Simulation summary

Q: What does HSE06 on r2SCAN geometries give for an In atom (neighbours O at 2.08, 2.13 and 2.26 Å; H at 1.69 Å; nearest metal Ga at 3.37 Å; 1.69 Å from the defect) at an O vacancy holding one H (charge -1; as H on metal; the missing O was bonded to 2 In and 1 Zn; nearest metals Zn at 1.7 Å, In at 1.7 Å, In at 2.3 Å, Zn at 3.2 Å and In at 3.3 Å) in amorphous InGaZnO4 of low density (5.53 g/cm³) (remark: such values missed their lab check, which had only other elements; a learned potential made the glass; metals trap two of the electrons, and in HSE06 such forms are almost never as stable as charge +1)?
A: The QCC C_Q for In-115 is -623 MHz and the quadrupolar asymmetry parameter ηQ is 0.54.

Q: What does HSE06-D3(BJ)//r2SCAN+rVV10 give for the reaction N-H* + AlCl3 → N-AlCl2* + HCl (first ligand exchange) on α-cristobalite SiO2(101) with 4.9 NH2/nm² (surface cell area 1.63 nm²) (remark: r2SCAN+rVV10 missed its lab check on barriers; a higher saddle may lie on the way; the surface is metastable, as it has a lower form)?
A: The activation barrier from the adsorbed state is 1.14 eV, the ΔE‡ measured from the infinitely separated reactants is -1.30 eV, the ΔE‡_rev (adsorbed products) is 0.19 eV and the overall activation energy, largest rise from any state to a later one, with desorption included is 1.46 eV.